{"compound": "MnCoB2", "space_group": "Pmn21, No. 31", "method": "PET-OMat-S (machine-learned potential)", "compression modulus [GPa]": 275}
{"compound": "MgNiAsCl", "space_group": "P-6m2, No. 187", "method": "PBEsol", "remark": "doubtful", "magnetic moment [μB/atom]": 0.21}
{"compound": "Ti2CO", "space_group": "R-3m, No. 166", "system": "biaxially strained by -1% in the (11-20) plane", "method": "PBE", "volume [A^3/atom]": 10.0}
{"compound": "ordered Zr0.5Ti0.5Sn", "space_group": "Pmn21, No. 31", "method": "r2SCAN", "volume [A^3/atom]": 21.6}